Simulation summary

ωB97X-D3(BJ) run on the transition state of the gas-phase oxidative addition RhH(CO)3 + N2H4 → RhH(NH2)2(CO)3, singlet path (remark: spin-contaminated) finished: breaking N–N bond length = 2.03 Å, Mayer bond-order index for the dissociating N-N bond = 0.48, length of the shorter forming Rh–N bond = 2.00 Å, Mayer bond index of the shorter forming Rh–N bond = 0.65, Rh-N distance of the longer forming bond = 2.39 Å, Mayer bond order for the longer incipient Rh-N bond = 0.54